{"formula": "Rh(CH₃NC(CH₃)NCH₂)(CO)₂ on Rh(111)", "xc": "rev-vdW-DF2", "remark": "a bond is so stretched that an adsorbate may be little more than its pieces; a ligand is bound by another atom than usual", "Rh-N bond length of the adsorbed species [angstrom]": 2.13, "longest carbon-oxygen bond length in the adsorbate [angstrom]": 1.23}